Calculated properties

Cs5AuO2Se (space group P4/mmm), neutral point defect Au_Se, 36-atom supercell, referenced to the pure elements | HSE06 (remark: doubtful: it includes the strain energy of another functional's geometry) | defect formation enthalpy ΔH_f: 3.24 eV
MgLa14Bi (space group P4/mmm), neutral La vacancy (site 4 of 5), 32-atom cell, from the pure elements | mBEEF (remark: doubtful: it includes the strain energy of another functional's geometry) | defect formation enthalpy ΔH_f: 1.49 eV
Nb3W5 (space group Im-3m), neutral point defect H_i, 32-site supercell, μ_Nb at the Nb-rich limit | r²SCAN | defect formation enthalpy ΔH_f: 0.10 eV
Ni6HfGe4 (space group P-6m2), neutral point defect V_Ni (11-fold site), 33-atom supercell, referenced to the pure elements | r²SCAN | defect formation enthalpy ΔH_f: 1.08 eV
HfZr3S4Se4 (space group P3m1), neutral point defect V_Se (next to 1 Hf and 2 Zr), 36-atom supercell, referenced to the pure elements | rVV10 | defect formation enthalpy ΔH_f: 2.79 eV
AgSn2 (space group I4/mmm), neutral Sn-on-Ag antisite, 27-atom cell, Ag-rich | PBEsol | defect formation enthalpy ΔH_f: 0.33 eV
CuF3 (space group P6322), neutral point defect O_i, 24-site supercell, μ_Cu at the Cu-rich limit | LDA (remark: doubtful: it includes the strain energy of another functional's geometry) | defect formation enthalpy ΔH_f: 1.57 eV
Ru2Pt2NiAl5 (space group P4/mmm), neutral point defect V_Ru, 40-atom supercell, referenced to the pure elements | r²SCAN | defect formation enthalpy ΔH_f: 1.77 eV
BaCuPS4 (space group I-4), neutral point defect V_Cu, 28-atom supercell, referenced to the pure elements | PET-OMat-S (machine-learned potential) | defect formation enthalpy ΔH_f: 0.24 eV
Cd2ZnS3 (space group Cm), neutral point defect V_S (site 3 of 6), 36-atom supercell, referenced to the pure elements | r2SCAN+D3(BJ) | defect formation enthalpy ΔH_f: 3.22 eV
YLuSc2O6 (space group R3), neutral point defect Sc_Lu, 40-atom supercell, referenced to the pure elements | PBEsol | defect formation enthalpy ΔH_f: 0.10 eV
Zr4IrGa (space group P4/mcc), neutral point defect V_Zr, 24-atom supercell, referenced to the pure elements | PBEsol | defect formation enthalpy ΔH_f: 2.95 eV
SrAuAs (space group P63/mmc), neutral point defect Cu_i, 24-atom supercell, referenced to the pure elements | LDA (remark: doubtful: it includes the strain energy of another functional's geometry) | defect formation enthalpy ΔH_f: 1.70 eV
Al8PAs5Sb2 (space group Cm), neutral point defect V_Sb (site 1 of 2), 48-atom supercell, referenced to the pure elements | SevenNet-l3i5 (machine-learned potential) | defect formation enthalpy ΔH_f: 2.11 eV
Pt12GaSn3 (space group P4/mmm), neutral Pt vacancy (site 5 of 5), 32-atom cell, from the pure elements | r2SCAN+SOC (remark: doubtful: it includes the strain energy of another functional's geometry) | defect formation enthalpy ΔH_f: 0.50 eV
HfTiTe4 (space group P-3m1), neutral Hf vacancy, 36-atom cell, from the pure elements | mBEEF (remark: doubtful: it includes the strain energy of another functional's geometry) | defect formation enthalpy ΔH_f: 4.81 eV